{"formula": "BeCd3Se4", "sg": "No. 121", "xc": "r2SCAN", "cell volume per atom [Å³/atom]": 25.3}
{"formula": "LaNiRuSn2", "sg": "No. 119", "xc": "MACE-MPA-0 (machine-learned potential)", "cell volume per atom [Å³/atom]": 21.9}
{"formula": "MgCdO2", "sg": "No. 166", "case": "+1% biaxial strain in the (0001) plane", "xc": "r2SCAN", "cell volume per atom [Å³/atom]": 11.4}
{"formula": "Mg2ZnBN3", "sg": "No. 194", "xc": "LDA", "cell volume per atom [Å³/atom]": 11.8}